Calculated properties

## one H2O molecule on free-standing monolayer h-BN with a six-atom hole (one ring) whose 6 rim atoms each carry one H, in its physisorption well
r2SCAN+rVV10 results
shortest O(molecule)–H(sheet) distance: 2.63 angstrom
longest O-H bond length in the molecule: 0.969 Å
maximum displacement magnitude u_max among sheet atoms: 0.54 angstrom
total magnetization: 0.00 Bohr magnetons

## gaseous MoCl2Br3, name: tribromodichloromolybdenum
ωB97M-V//ωB97X-D3(BJ) results
remark: not checked against measurements; unsure, as CCSD(T) disagrees
ionisation energy (vertical): 9.33 eV

## bare Rh(111), surface Rh atom (bonded to 9 Rh, and to Si of the adsorbate; level with the adsorbate-free surface's top heavy atom; one of 2 alike) beside reacted Si2Cl6 (split into 2 × Cl2Si (on Rh) and 2 × Cl (on Rh)), coverage 1.01 per nm²
PBEsol ΔSCF on r2SCAN+rVV10 geometries results
remark: its lab check passed, but had no case like this; other products may be lower
Rh 3d5/2 core-level binding energy relative to EF (calibrated against one experimental peak): 306.98 eV
Rh 3d5/2 BE shift from the substrate signal: -0.23 eV

## gaseous SiF3(Me-amd)⁺, doublet, cation of: (N,N'-dimethylacetamidinato)trifluorosilane
ωB97X-D3(BJ) results
Hirshfeld spin population on the N,N'-dimethylacetamidinato ligand: 0.97

## initially bare AlN(10-10), after replacing 3.2 N per nm² by 3 Br each, 0.93 nm² cell
r2SCAN+rVV10 results
remark: a rebuilt layer, which a real surface needn't reach; from a provisional projection
mean Br-Al ICOHP for added Br bonded to 2 Al: -4.18 eV
mean bromine–aluminum bond order (ICOBI) for added bromine bound to 2 Al: 0.54

## Sc/Cl co-substituted TiO₂ (α-PbO₂ type, 8 f.u., 1 Sc replacing Ti and 1 Cl replacing O), most favorable arrangement found, P1 symmetry, no external stress
r2SCAN+rVV10 results
remark: not checked against measurements; the α-PbO2-type cell's phonons weren't tested
smallest lattice constant: 4.683 angstrom
median of the lattice constants a, b and c: 4.983 angstrom
longest unit-cell edge: 5.617 angstrom
V/f.u.: 32.69 Å3
maximum displacement d_max from ideal sites: 0.42 angstrom

## gas-phase reaction BiCl → Bi + Cl
ωB97M-V//PBE0-D3(BJ) results
remark: not checked against measurements; spin-orbit coupling is treated only roughly
bond-breaking enthalpy at 298 K: 299.1 kJ mol⁻¹
free energy change ΔG for the reaction at 298 K, 1 bar: 270 kJ mol⁻¹
free energy change ΔG for the reaction at 500 K, 1 bar: 250 kJ mol⁻¹
free energy change ΔG for the reaction at 700 K, 1 bar: 230 kJ mol⁻¹

## 4H-silicon carbide, Ti_{Si} defect, at the 2a Wyckoff position with 4 C nearest neighbours, average distance 1.88 Å
HSE06 hybrid DFT results
remark: this method missed its lab check on levels
full width at half maximum of the emission band at room temperature for hole capture at charge -1: 0.48 eV

## atomic H adlayer on Si-terminated tetragonal MoSi₂(112), periodic surface cell of 1.24 square nanometres
optB88-vdW//rev-vdW-DF2 results
remark: not checked against measurements; the surface itself rearranges; at best metastable in rev-vdW-DF2; may be far too high, as forms that rebuild the surface were set aside
integral formation energy per adsorbate at 23.4 nm⁻², referred to gaseous H₂: 0.00 eV

## reaction H2O* + O* → 2 OH* on Al-terminated RuAl(100) precovered with 20.5 O per nm², periodic surface cell of 1.07 square nanometres
RPBE//rev-vdW-DF2 results
remark: not checked against measurements; the surface itself rearranges; an adsorbed state may be short-lived; the layer rearranges into a higher form than its reference, and a lower one may exist; the layer has a lower arrangement that the search missed; may include a further rebuilding of the surface
reaction energy at infinite separation of the adsorbed species: -2.29 eV

## amorphous indium-gallium oxide (1:2 In:Ga), In atom (bonded to 5 O; to 6 O without the defect; 2.30 Å from the defect) at an O vacancy (charge 0; the missing O was bonded to 2 In and 2 Ga; nearest metals Ga at 1.5 Å, In at 1.9 Å, In at 2.3 Å, Ga at 2.5 Å and Ga at 3.4 Å)
r2SCAN meta-GGA results
remark: such values missed their lab check, which had only other elements; a learned potential made the glass
¹¹⁵In nuclear quadrupole coupling constant (C_Q): 280 MHz
EFG tensor asymmetry: 0.71

## clean tantalum (110) surface, ordered monolayer of the thiol C10H5F17S (R-SH → RS* + ½ H2, R = 1H,1H,2H,2H-perfluorodecyl), coverage 3.72 molecules nm⁻², 2 per surface cell
r2SCAN+rVV10 on rev-vdW-DF2 geometries results
remark: not checked against measurements
energy of reaction per attached molecule starting from the unfunctionalised substrate and the gas (negative if downhill): -3.95 eV
bare-surface work function Φ0: 5.01 eV

## amorphous SiO2 with 4.1 OH per nm², N atom (in C16H41HfN4; bonded to 2 C and Hf; N-C 1.45 to 1.46 Å, N-Hf 2.08 Å; one of 2 alike) of reacted Hf(NEt2)4 (turned into C16H41HfN4 (with H from the slab, on O)), coverage 0.34 per nm²
r2SCAN ΔSCF on r2SCAN+rVV10 geometries results
remark: its lab check passed, but had no case like this; one small patch, and a learned potential made the glass; the surface is metastable, as it has a lower form; other products may be lower
N 1s core-level binding energy (CLBE, from the surface's pre-adsorption vacuum level, aligned to one measured peak): 402.39 eV

## dissociative ionization of gaseous La(SiH₃)Cl₂ by electron impact to give LaCl₂ + SiH₃⁺ + 2 e⁻
PBE0-D3(BJ)//ωB97X-D3(BJ) results
remark: not checked against measurements
Eth (thermochemical, 0 K): 10.54 eV

## an O vacancy with added F near the interface of amorphous HfO2 on amorphous In2O3, 0.6 Å into the amorphous In2O3 from interface 1
HSE06 hybrid DFT results
remark: one site in one model; a lower structure may be missing; not checked against measurements
Eb (positive if bound) vs. interstitial F 5.8 Å into amorphous In₂O₃, EF at the valence band maximum of amorphous In₂O₃: -1.29 eV
F dissociation energy to interstitial F 5.8 Å into a-In₂O₃, EF at mid-gap of a-In₂O₃: 0.75 eV
energy to release F to an interstitial site 5.8 Å into amorphous In₂O₃, Fermi level at the CBM of amorphous In₂O₃: 1.36 eV

## a-InGaZnO (In:Ga:Zn = 2:1:1), In atom (bonded to 6 O at 2.14 to 2.28 Å), quenched sample no. 2, free of defects
HSE06 on r2SCAN geometries results
remark: such values missed their lab check, which had only other elements; a learned potential made the glass
¹¹⁵In nuclear quadrupole coupling constant (C_Q): 130 MHz

## nickel monoaluminide [Pm3̄m, No. 221], tensile axis [111], superimposed isotropic tension held at 2 GPa, remaining stresses relaxed, with the hydrostatically expanded crystal as the stress and strain reference
r2SCAN meta-GGA results
remark: past the first instability in r2SCAN
[11̄0] lateral strain at a longitudinal tensile strain of 27.5%: -5.1 %
[11̄0] lateral strain at a longitudinal tensile strain of 30%: -5.6 %

## fluorinated monoclinic HfO2(-111), with 18.3 F per nm², one impact of a neutral 5 eV F atom, incident along the normal, on a line that passes 1.14 Å from F 1.0 Å above the top and 1.30 Å from Hf 0.5 Å below the top, slab at 0 K, at the moment of the greatest force on the projectile
r2SCAN molecular dynamics results
remark: one trajectory, not a mean
force acting on the projectile: 6.8 eV/Å
distance from the impinging particle to its closest fluorine neighbor: 1.58 angstrom
depth z of the projectile (z = 0 at the topmost host atom, z > 0 below): -1.84 angstrom

## hexagonal lanthana [P3̄m1, No. 164], Cu_{La} defect, lowest formation energy configuration for each q
HSE06 hybrid DFT results
remark: the supercell may bias an open shell's anisotropy; not checked against measurements
strain derivative of the defect formation energy, dE_f/dε, for biaxial tension in the (001) plane, q = -1, EF at the VBM: -53 meV/%
dE_f/dε for uniaxial stress ∥ [100] (ε > 0 in tension, q = -1, EF = E_VBM, min. over orientations): -49 meV/%
upper limit over orientations of the formation energy vs. tensile strain slope, uniaxial stress along [100], charge -1, Fermi energy at the valence band edge: 11 meV/%

## gas-phase reaction Ir(EtCp)(CO)2 → Ir(EtCp)(CO) + CO
a collision-limit estimate on ωB97M(2)//PBE0-D3(BJ) with Lindemann falloff results
remark: not checked against measurements; a ground state's spin is unsure; the products need a change of spin
common logarithm of an upper bound to k in s⁻¹ at 300 °C, N₂ bath gas at 100 Pa: -8.0

## gaseous PbOCl2, name: dichlorooxolead
ωB97M-V//ωB97X-D3(BJ) results
O 2p component of the MO hosting the attached electron after geometry relaxation of the anion: 94 %
RMS radius of the excess-electron orbital in the relaxed anion: 1.1 angstrom

## Al at the Σ3 (110) twist grain boundary in bcc Mo, substituting for Mo, 1.19 solute atoms per nm²
r2SCAN + Landauer transport results
remark: this method missed its lab check on pure metals' clean boundaries; the solute hardly binds there; the solute's site lies off the boundary plane; may not be converged
change in specific resistance relative to the clean grain boundary: 0.13 fΩ m²
Sharvin-corrected specific resistance: 0.890 fΩ m²
1 − T̄ (T̄ = mean electron transmission probability): 50.7 %
G/A (Landauer): 0.5699 ×10¹⁵ S/m²

## Be + Cu system (two neutral atoms in free space), lowest-energy state found, separate α and β spatial orbitals
scalar-relativistic r2SCAN results
number of spin-up minus spin-down electrons with the atoms 0.35 Å apart: 3
number of spin-up minus spin-down electrons with the atoms 0.4 Å apart: 3
number of spin-up minus spin-down electrons with the atoms 0.45 Å apart: 3
number of spin-up minus spin-down electrons with the atoms 0.5 Å apart: 3
number of spin-up minus spin-down electrons with the atoms 0.6 Å apart: 3
number of spin-up minus spin-down electrons with the atoms 0.7 Å apart: 1

## P42/nmc-phase Hf₀.₅Zr₀.₅O₂ whose cation sites are 6.25% Ga and whose O sites are 1.56% vacant, the vacancies compensating the dopant, film constrained in plane to the (001) net of the polar phase, biaxially strained by -3%, own lowest-energy orientation, alloy modeled by one Hf₁₅Zr₁₅Ga₂O₆₃ SQS
r2SCAN+rVV10 results
remark: not checked against measurements
direction-averaged optical permittivity: 4.85

## the gas-phase reaction WBr4 → WBr3 + Br
ωB97M(2)//PBE0-D3(BJ) results
bond-breaking enthalpy at 298 K: 317.2 kJ mol⁻¹

## beta-silicon nitride, Oᵢ–Al_{Si}, charge +1, spin 1, about C1 symmetry, nucleus: Si with 4 N at 1.72 to 1.74 Å, 3.49 Å from the atom with the most spin
HSE06 hybrid DFT results
remark: the isotropic part lacks core polarization
²⁹Si A-tensor principal component of least magnitude: 10.3 MHz
intermediate-magnitude principal value of the ²⁹Si hyperfine tensor: 10.7 MHz
largest-magnitude principal component of A(²⁹Si): 11.1 MHz

## SiH3(NMe2) adsorbed on Si(111), with one H on each top Si atom, molecular adsorbate, areal density 0.87 nm⁻²
HSE06-D3//r2SCAN+rVV10 results
remark: not checked against measurements
Ead (negative values indicate attraction to the surface): -0.41 eV

## clean (001) face of TiSi₂ in the C54 structure, surface Ti atom (bonded to 8 Si, and to C of the adsorbate; 0.1 Å below the adsorbate-free surface's top heavy atom) beside reacted GaMe3 (split into C2H6Ga (on Si and Ti) and CH3 (on Si and Ti)), adsorption density 0.64 nm⁻²
RPBE ΔSCF on r2SCAN+rVV10 geometries results
remark: its lab check passed, but had no case like this; the thin slab distorts; the surface is metastable, as it has a lower form; its calibration, in a metal, may not carry over; other products may be lower
Ti 2p3/2 core-level binding energy relative to EF (calibrated against one experimental peak): 453.69 eV

## the gas-phase dissociative ionization e⁻ + TeO2(OH)2 → TeO2(OH)⁺ (rearranged) + OH + 2 e⁻
r2SCAN-D4//ωB97X-D3(BJ) results
remark: not checked against measurements
Eth (thermochemical, 0 K): 11.98 eV

## niobium arsenide [I4₁md, No. 109], isolated 1.18 nm thick (001) slab, 8-atomic-layer slab, asymmetric termination, ordered H adsorption on the Nb-terminated top side at a coverage of 8.3 × 10¹⁴ atoms/cm²
r2SCAN meta-GGA results
remark: magnetic here, unlike the bulk, perhaps spuriously; functionals differ widely on its moments
electronic density of states D(EF) per atom of the conducting material: 0.326 states/(eV atom)

## gaseous Mo(C6H6)(CO)3, name: (benzene)tricarbonylmolybdenum
r2SCAN-D4//ωB97X-D3(BJ) results
remark: not checked against measurements
ionisation energy (vertical): 7.65 eV
adiabatic ionization energy: 7.35 eV
electron affinity (adiabatic): 0.60 eV
VDE (anion): 1.12 eV

## gaseous Me2S, name: dimethyl sulfide
ωB97M-V//ωB97X-D3(BJ) results
S 3p component of the MO emptied upon vertical ionization: 88 %
H 1s component of the MO emptied upon vertical ionization: 10 %
rms radius of the orbital vacated by ionization without geometry relaxation: 1.5 angstrom